First-principles data

Task: estimate the HISS result for nitrogen on the oxygen site near the SiO2/Si3N4 interface (0.3 Å into the amorphous Si3N4 from interface 2, at a site bonded to 2 Si) (remark: one site in one model; the same calculation in HSE06 missed its lab check).
Answer: (0/-1) charge transition level above the VBM of amorphous Si3N4 2.00 eV